Formula	System	Method	Remark	Result
a-Al₃O₃N	reaction Al-O + HCl → Al-Cl + H-O of one molecule with one Al-O bond, one site chosen for a low TS energy: bond length 1.95 Å, Al under attack bound to 4 O and 1 N, departing O bound to 3 Al at 109° and 138° from the bond	r2SCAN+rVV10	this method missed its lab check on reaction energies; a learned potential made the glass; other bonds change too; the search is unsure in glasses with a metal; the molecule falls apart with no barrier	Gibbs free energy of reaction at 25 °C with each gas at 1 bar 1.29 eV; Gibbs free energy of reaction at 400 °C with each gas at 1 bar 1.90 eV; Gibbs free energy of reaction at 900 °C with each gas at 1 bar 2.70 eV
a-Al₂SiO₅	reaction Al-O + H2 → Al-H + H-O of one molecule with one Al-O bond, breaking one 1.92 Å bond, chosen for its low saddle-point energy, between an attacked Al with 5 O ligands and a leaving O linking 3 Al at 124° and 127° to the bond	r2SCAN+rVV10	this method missed its lab check on reaction energies; a learned potential made the glass; the search is unsure in glasses with a metal	Gibbs free energy of reaction at 25 °C with each gas at 1 bar 1.07 eV; Gibbs free energy of reaction at 400 °C with each gas at 1 bar 1.58 eV; Gibbs free energy of reaction at 900 °C with each gas at 1 bar 2.27 eV
amorphous La2Hf2O7	reaction La-O + NH3 → La-NH2 + H-O of one molecule with one La-O bond, at one 2.41 Å bond picked for a low transition state and for a low product, with the attacked La bonded to 6 O, and the leaving O to 1 Hf and 2 La at angles of 86° and 117° to the bond	r2SCAN+rVV10	this method missed its lab check on reaction energies; a learned potential made the glass; other bonds change too; the search is unsure in glasses with a metal; the energy may include a settling of the glass	Gibbs free energy of reaction at 25 °C with each gas at 1 bar 0.30 eV; Gibbs free energy of reaction at 400 °C with each gas at 1 bar 0.90 eV; Gibbs free energy of reaction at 900 °C with each gas at 1 bar 1.65 eV
a-GeS₂	reaction Ge-S + HBr → Ge-Br + H-S of one molecule with one Ge-S bond, scission of a representative 2.22 Å bond, with 4 S around the attacked germanium and 2 Ge subtending 106° at the leaving sulfur	r2SCAN+rVV10	this method missed its lab check on reaction energies; a learned potential made the glass	Gibbs free energy of reaction at 25 °C with each gas at 1 bar 0.59 eV; Gibbs free energy of reaction at 400 °C with each gas at 1 bar 1.14 eV; Gibbs free energy of reaction at 900 °C with each gas at 1 bar 1.84 eV
porous organosilicate glass (SiCOH) with two methyl groups to three Si (modelled as Si27C18O45H54)	reaction Si-CH3 + CH3OH → Si-OCH3 + CH4 of one molecule with one Si-CH3 bond, at one 1.84 Å bond picked for a low transition state, with the attacked Si bonded to 3 O and 1 C, and the leaving C to 3 H and 1 Si at angles of 110°, 111° and 111° to the bond	r2SCAN+rVV10	this method missed its lab check on reaction energies; the glass is a bond-switching model	reaction free energy (25 °C, 1 bar of each gas, by-product in the gas phase) -1.20 eV; reaction free energy (400 °C, 1 bar of each gas, by-product in the gas phase) -1.12 eV; reaction free energy (900 °C, 1 bar of each gas, by-product in the gas phase) -1.00 eV
a-SiOCN (11 at.% H, Si₄₀O₄₀N₁₈C₁₀H₁₄ supercell)	reaction Si-O + HBr → Si-Br + H-O of one molecule with one Si-O bond, attack on Si bonded to 2 O and 2 C, cleaving one typical 1.64 Å bond to O that bridges 2 Si at 120°	r2SCAN+rVV10	this method missed its lab check on reaction energies; the glass is a bond-switching model	Gibbs free energy of reaction at 25 °C with each gas at 1 bar 2.38 eV; Gibbs free energy of reaction at 400 °C with each gas at 1 bar 2.96 eV; Gibbs free energy of reaction at 900 °C with each gas at 1 bar 3.71 eV
a-GeSe	reaction Ge-Se + H2O → Ge-OH + H-Se of one molecule with one Ge-Se bond, at one 2.47 Å bond picked as typical, with the attacked Ge bonded to 2 Se and 2 Ge, and the leaving Se to 3 Ge at angles of 111° and 116° to the bond	r2SCAN+rVV10	this method missed its lab check on reaction energies; a learned potential made the glass	Gibbs free energy of reaction at 25 °C with each gas at 1 bar 1.38 eV; Gibbs free energy of reaction at 400 °C with each gas at 1 bar 1.92 eV; Gibbs free energy of reaction at 900 °C with each gas at 1 bar 2.58 eV